Computed values

YNiPb2 in Cmcm, #63; MACE-MPA-0 (machine-learned potential) (remark: without LO-TO splitting); highest-frequency Γ mode without LO–TO splitting 221 cm⁻¹
Zn2SnSe4 in I-4, #82; MACE-MPA-0 (machine-learned potential) (remark: without LO-TO splitting); highest-frequency Γ mode without LO–TO splitting 212 cm⁻¹
MgSc2N in P63/mmc; MACE-MPA-0 (machine-learned potential) (remark: without LO-TO splitting); highest-frequency Γ mode without LO–TO splitting 396 cm⁻¹
Cu2Ag3Sn in Cmmm, #65; GGA-PBEsol (remark: without LO-TO splitting); highest-frequency Γ mode without LO–TO splitting 175 cm⁻¹
CsTaSb2O8 in C2/m, #12; SevenNet-l3i5+D3(BJ) (machine-learned potential) (remark: without LO-TO splitting); highest-frequency Γ mode without LO–TO splitting 871 cm⁻¹
CaNiSi2 in Cmcm, #63; GGA-PBEsol (remark: without LO-TO splitting); highest-frequency Γ mode without LO–TO splitting 430 cm⁻¹
C4H9Cl2F3O3PTeSb in P21/c, #14; HSE06+D3(BJ) (remark: without LO-TO splitting); highest-frequency Γ mode without LO–TO splitting 3209 cm⁻¹
Sr4CaCu in P4/mmm, #123; PET-OMAD-S (machine-learned potential) (remark: without LO-TO splitting); highest-frequency Γ mode without LO–TO splitting 130 cm⁻¹
C5H8F4N2O in C2/c, #15, at a pressure of 0.5 GPa; r2SCAN+D3(BJ) (remark: without LO-TO splitting); highest-frequency Γ mode without LO–TO splitting 3124 cm⁻¹
HfZrSi2 in P4/mmm, +3% uniaxial strain along [100]; GGA-PBEsol (remark: without LO-TO splitting); highest-frequency Γ mode without LO–TO splitting 371 cm⁻¹
YAg in Cmcm, #63; GGA-PBEsol (remark: without LO-TO splitting); highest-frequency Γ mode without LO–TO splitting 151 cm⁻¹
SnPb5Se5Te in P3m1, #156; PET-MAD-S 1.6 (machine-learned potential) (remark: without LO-TO splitting); highest-frequency Γ mode without LO–TO splitting 160 cm⁻¹
RuPt4Ni3 in I4/mmm, #139; GGA-PBEsol (remark: without LO-TO splitting); highest-frequency Γ mode without LO–TO splitting 244 cm⁻¹
half-Heusler ZrPdPb; GGA-PBEsol (remark: without LO-TO splitting); highest-frequency Γ mode without LO–TO splitting 188 cm⁻¹
V2GaS4 in Fd-3m, #227; GGA-PBEsol (remark: not the ground state; without LO-TO splitting); highest-frequency Γ mode without LO–TO splitting 360 cm⁻¹
Ru8Ag in I4/mmm, #139; GGA-PBEsol (remark: without LO-TO splitting); highest-frequency Γ mode without LO–TO splitting 266 cm⁻¹